At the RPBE+D4 level, diffusion of the interstitial N along the coincidence interface of Al-terminated θ-CuAl2(001) with two sheets of graphene (3 surface cells on 20 of graphene, rotated 15°, with graphene strained by 3.5% and -0.4%) (remark: the same calculation in r2SCAN missed its lab check; an idealized interface; its electronic state is unsure; its dispersion energy is unsure) shows a migration barrier (along [010]) of 1.28 eV, a migration barrier (along [-100]) of 1.28 eV, a migration barrier in the easiest direction minus the bulk's of -0.32 eV and a migration barrier in the easiest direction minus the bulk's, plus the segregation energy of -0.27 eV.

According to HSE, a Cu_i-Ga_Si pair in alpha-quartz silica (charge -1, spin 1/2, about C1 symmetry, nucleus: O with 2 Si at 1.61 to 1.69 Å, 2.77 Å from the atom with the most spin) (remark: this charge is never the stable one) has a principal ¹⁷O hyperfine value (smallest in size) of -76.0 MHz, a principal ¹⁷O hyperfine value (middle in size) of -77.0 MHz, a principal ¹⁷O hyperfine value (largest in size) of -131 MHz and a core-polarization part of the isotropic ¹⁷O hyperfine coupling of 13.7 MHz.

According to r2SCAN with semicore states, an O atom (bonded to 1 In, 1 Ga and 2 Zn at 1.85 to 2.24 Å) in In-Ga-Zn oxide (amorphous, 3:1:1 metal atomic ratio) (non-defective cell, melt-quench realization 5) (remark: such values missed their lab check; a learned potential made the glass) has a quadrupole coupling C_Q of ¹⁷O of -2.57 MHz.

According to B2GP-PLYP-D3(BJ)//ωB97X-D3(BJ), the gas-phase electron-impact dissociative ionization SeH(NiPr2) + e⁻ → H⁺ + Se(NiPr2) + 2e⁻ (remark: not checked against measurements) has a thermochemical threshold energy at 0 K of 16.05 eV.

At the ωB97M-V/SMD//B3LYP-D4 level, the third intermediate in the aqueous cleavage of the Si-O bond of Si(CH2CH2CF3)(OH)2-OSiH3 (a cluster model of a low-k film or a silane's monolayer) by HF with H3O⁺ (3 further explicit waters, etchant at 1 mol/L, its parts already together, associative path; at this point: adduct) shows a Si-O Wiberg bond order (bond to the leaving group) of 0.28, an intrinsic atomic orbital charge on the central Si of 1.84 e, an intrinsic atomic orbital charge on the leaving O of -0.85 e and a Si-F Wiberg bond order (new bond) of 0.53.

At the HSE level, a V_C-Mg_C pair in cubic diamond (carbon) (lowest-energy configuration for each charge state) (remark: the spin is unsure) shows a lowest principal value of the elastic dipole (positive if it expands the crystal) (charge 0) of 11.1 eV, a middle principal value of the elastic dipole (positive if it expands the crystal) (charge 0) of 21.3 eV and a highest principal value of the elastic dipole (positive if it expands the crystal) (charge 0) of 21.3 eV.

At the optB88-vdW//rev-vdW-DF2 level, Si2H6 adsorbed on the N(CH3)2-precovered Si-terminated Mo3Si(110) surface (3.7 N(CH3)2/nm²) (supercell area of 1.35 nm²) (remark: the same calculation in rev-vdW-DF2 missed its lab check on clean surfaces; the layer rearranges into a higher form than its reference, and a lower one may exist; an adsorbate has partly split; an adsorbed state may be short-lived; the search may have missed a lower arrangement of the layer) shows an adsorption energy (negative if bound) of -1.40 eV and a change in adsorption energy from the clean surface (positive if weaker) of 0.13 eV.

At the rev-vdW-DF2 level, the band of the Mo-Cl stretch of Cl bonded to Mo (one mode per cell) at the reacting site after the step Si-H* + MoOCl4 → Si-MoOCl3* + HCl on H-saturated Si(100)-2×1 (two H per dimer, one on each Si) (1.2 nm² surface cell) (remark: the product may have lower forms) shows a harmonic wavenumber of 387 cm-1.

According to ωB97M-V//ωB97X-D3(BJ), the product complex of the gas-phase ligand exchange Ni(tmeda)Cl2 + AlI3 → Ni(tmeda)ClI + AlClI2 (triplet; tmeda: tetramethylethylenediamine) (remark: not checked against measurements) has an enthalpy at 298 K relative to the separated reactants of -167.2 kJ/mol.

At the binary-encounter-Bethe (BEB) theory on G0W0 levels//ωB97X-D3(BJ) level, gaseous TaO2(OH) (name: hydroxodioxotantalum) (remark: not checked against measurements) shows an electron-impact ionization rate coefficient (Maxwellian electrons, kT = 2 eV) of 1.9e-16 m³/s, an electron-impact ionization rate coefficient (Maxwellian electrons, kT = 3 eV) of 1.8e-15 m³/s, an electron-impact ionization rate coefficient (Maxwellian electrons, kT = 5 eV) of 1.2e-14 m³/s and an electron-impact ionization rate coefficient (Maxwellian electrons, kT = 10 eV) of 6.6e-14 m³/s.

At the HSE06 on r2SCAN geometries level, an O atom (bonded to 4 In; to 3 In without the defect; 3.23 Å from the defect) at an O vacancy with one H 4.1 Å away (charge -1; as H on metal; the missing O was bonded to 1 In and 2 Ga; the metals nearest to the vacant site are In at 1.6 Å, In at 1.6 Å, In at 2.9 Å, In at 3.2 Å and Ga at 3.5 Å) in indium gallium oxide (amorphous, 2 In per 1 Ga) (remark: such values missed their lab check; a learned potential made the glass; metals trap two of the electrons, and in HSE06 such forms are almost never as stable as charge +1) shows a quadrupole coupling C_Q of ¹⁷O of 3.46 MHz.

According to r²SCAN, Y on Zr's site next to interstitial H in HfZrO4 (Pc) (net spin 1 μB at charge +1 and 0 μB at charge 0, in a metastable form at charge 0) (remark: the same atoms are lower as another defect; one charge would lose its carrier to a band; from an extrapolated curve; such values missed their lab check) has a relaxation energy (charge +1, from the geometry of charge 0) of 0.79 eV and a Huang Rhys factor (charge +1, from the geometry of charge 0) of 26.